Ba2ZrTaO6 (P4/mmm), +1% uniaxial strain along [100] by MACE-MPA-0 (machine-learned potential) → strain energy per atom 1.075 meV atom⁻¹, uniaxial normal stress (compression negative) 2.292 GPa
barium calcium titanium oxide BaCaTi$_2$O$_6$ (P4/mmm), +4.5% biaxial strain in the (001) plane by DFT (LDA) (remark: doubtful: it includes the strain energy of another functional's geometry) → strain energy per atom 75.10 meV atom⁻¹
rutile TiO2 (P42/mnm), -2% uniaxial strain along [001] by MACE-MPA-0 (machine-learned potential) → strain energy per atom 4.759 meV atom⁻¹, uniaxial normal stress (compression negative) -7.193 GPa
zircon-type YAsO$_4$ (I4$_1$/amd), +0.8% uniaxial strain along [100] by DFT-PBE → strain energy per atom 0.402 meV atom⁻¹, uniaxial normal stress (compression negative) 1.429 GPa
lithium strontium titanium hydride LiSrTiH$_6$ (F$\bar{4}$3m), -3% uniaxial strain along [111], other dimensions held by PET-OMat-S+D3(BJ) (machine-learned potential) → strain energy per atom 2.410 meV atom⁻¹, uniaxial normal stress (compression negative) -2.138 GPa
strontium calcium titanium oxide SrCaTi$_2$O$_6$ (I$\bar{4}$2m), +1.5% shear strain between [100] and [001] by r²SCAN+D3(BJ) → strain energy per atom -0.092 meV atom⁻¹, stress in shear 1.398 GPa
Ti$_2$Mo$_9$Cu intermetallic (C2/m), +3.38% shear strain between [100] and [001] by SevenNet-0 (machine-learned potential) → strain energy per atom 1.949 meV atom⁻¹, stress in shear 1.176 GPa
24R-SiC, +3.6% biaxial strain in the (0001) plane by DFT (LDA) (remark: doubtful) → strain energy per atom 46.43 meV atom⁻¹